Simulation summary

pristine (0001) facet of Ru, ordered monolayer of the phosphonic acid C6H7O3P (R-PO(OH)2 → RPO3H* + ½ H2, R = phenyl), coverage 3.17 molecules nm⁻², 1 per surface cell | r2SCAN+rVV10 on rev-vdW-DF2 geometries (remark: this kind of calculation missed its lab check; such changes were mostly too negative) | work function shift ΔΦ on coating: -2.53 eV
pristine (110) facet of W, ordered monolayer of the carboxylic acid C3H6O2 (R-COOH → RCOO* + ½ H2, R = ethyl), coverage 4.72 molecules nm⁻², 1 per surface cell | optB88-vdW on rev-vdW-DF2 geometries (remark: this kind of calculation missed its lab check; such changes were mostly too negative; noisy by about 0.05 eV) | work function shift ΔΦ on coating: -2.09 eV
pristine (111) facet of Cu, ordered monolayer of the thiol C11H25NS (R-SH → RS* + ½ H2, R = 11-aminoundecyl), coverage 3.64 molecules nm⁻², 1 per surface cell | BEEF-vdW on rev-vdW-DF2 geometries (remark: this kind of calculation missed its lab check; without the metal adatoms that real thiolates bind; such changes were mostly too negative) | work function shift ΔΦ on coating: -0.21 eV
Si(111), with one H on each top Si atom, ordered monolayer of the alkene C14H28 (Si-H* + R-CH=CH2 → Si-CH2CH2R*, R = dodecyl), 5.21 molecules per nm², 2 per cell | rev-vdW-DF2 (remark: this kind of calculation missed its lab check; such changes were mostly too negative) | coating-induced vacuum level shift without band bending: -0.92 eV
unfunctionalized TiN(100), ordered monolayer of the carboxylic acid C11H5F17O2 (R-COOH → RCOO* + ½ H2, R = 1H,1H,2H,2H-perfluorodecyl), coverage 3.74 molecules nm⁻², 2 per surface cell | r2SCAN+rVV10 on rev-vdW-DF2 geometries (remark: this kind of calculation missed its lab check; such changes were mostly too negative) | work function shift ΔΦ on coating: 2.36 eV
bare Co(0001), ordered monolayer of the carboxylic acid C9H18O2 (R-COOH → RCOO* + ½ H2, R = octyl), 4.76 molecules per nm², 1 per cell | optB88-vdW on rev-vdW-DF2 geometries (remark: this kind of calculation missed its lab check; such changes were mostly too negative; noisy by about 0.05 eV) | work function shift ΔΦ on coating: -1.61 eV
α-Al2O3 (surface orientation (0001), no adsorbates), ordered monolayer of the amine C10H6F17N (R-NH2 → RNH2*, R = 1H,1H,2H,2H-perfluorodecyl), coverage 2.04 molecules nm⁻², 2 per surface cell | r2SCAN+rVV10 on rev-vdW-DF2 geometries (remark: this kind of calculation missed its lab check; such changes were mostly too negative) | coating-induced vacuum level shift without band bending: -0.83 eV
pristine anatase TiO2(101), ordered monolayer of the thiol C2H6S (R-SH → RS* + H*, R = ethyl, H* on a surface anion), coverage 5.17 molecules nm⁻², 2 per surface cell | optB88-vdW on rev-vdW-DF2 geometries (remark: this kind of calculation missed its lab check; such changes were mostly too negative; protons moved, so the layer isn't quite the equation's product) | coating-induced vacuum level shift without band bending: -1.38 eV
unfunctionalized Cu2O(111), ordered monolayer of the carboxylic acid C13H26O2 (R-COOH → RCOO* + H*, R = dodecyl, H* on a surface anion), coverage 3.23 molecules nm⁻², 1 per surface cell | BEEF-vdW on rev-vdW-DF2 geometries (remark: this kind of calculation missed its lab check; such changes were mostly too negative; a non-stoichiometric surface may be more stable; protons moved, so the layer isn't quite the equation's product; includes a rearrangement of the surface) | coating-induced vacuum level shift without band bending: -1.05 eV
pristine (110) facet of Mo, ordered monolayer of the phosphonic acid C6H7O3P (R-PO(OH)2 → RPO3* + H2, R = phenyl), coverage 4.09 molecules nm⁻², 2 per surface cell | rev-vdW-DF2 (remark: this kind of calculation missed its lab check; such changes were mostly too negative) | work function shift ΔΦ on coating: -1.69 eV
pristine (-111) facet of monoclinic-phase ZrO2, ordered monolayer of the carboxylic acid C13H26O2 (R-COOH → RCOO* + H*, R = dodecyl, H* on a surface anion), coverage 2.25 molecules nm⁻², 1 per surface cell | rev-vdW-DF2 (remark: this kind of calculation missed its lab check; such changes were mostly too negative) | coating-induced vacuum level shift without band bending: -0.71 eV
α-quartz SiO2(0001) with 9.7 geminal silanols per nm², ordered monolayer of the silanetriol C10H7F17O3Si (O-H* + R-Si(OH)3 → O-Si(OH)2R* + H2O, R = 1H,1H,2H,2H-perfluorodecyl), 2.44 molecules per nm², 1 per cell | BEEF-vdW on rev-vdW-DF2 geometries (remark: this kind of calculation missed its lab check; such changes were mostly too negative; the silanes aren't cross-linked) | coating-induced vacuum level shift without band bending: 0.87 eV
pristine (-111) facet of monoclinic-phase HfO2, ordered monolayer of the carboxylic acid C12H24O2 (R-COOH → RCOO* + H*, R = undecyl, H* on a surface anion), coverage 2.29 molecules nm⁻², 1 per surface cell | r2SCAN+rVV10 on rev-vdW-DF2 geometries (remark: this kind of calculation missed its lab check; such changes were mostly too negative) | coating-induced vacuum level shift without band bending: -1.46 eV
pristine (111) facet of Ag, ordered monolayer of the carboxylic acid C9H18O2 (R-COOH → RCOO* + ½ H2, R = octyl), coverage 4.63 molecules nm⁻², 1 per surface cell | optB88-vdW on rev-vdW-DF2 geometries (remark: this kind of calculation missed its lab check; such changes were mostly too negative; noisy by about 0.05 eV) | work function shift ΔΦ on coating: -0.48 eV
bare monoclinic WO3(001), ordered monolayer of the sulfonic acid C8H18O3S (R-SO3H → RSO3* + H*, R = octyl, H* on a surface anion), 3.69 molecules per nm², 2 per cell | optB88-vdW on rev-vdW-DF2 geometries (remark: this kind of calculation missed its lab check; such changes were mostly too negative) | coating-induced vacuum level shift without band bending: -0.36 eV
pristine (111) facet of Au, ordered monolayer of the phosphonic acid C18H39O3P (R-PO(OH)2 → RPO3H* + ½ H2, R = octadecyl), coverage 4.58 molecules nm⁻², 1 per surface cell | rev-vdW-DF2 (remark: this kind of calculation missed its lab check; such changes were mostly too negative; without the herringbone reconstruction) | work function shift ΔΦ on coating: -1.15 eV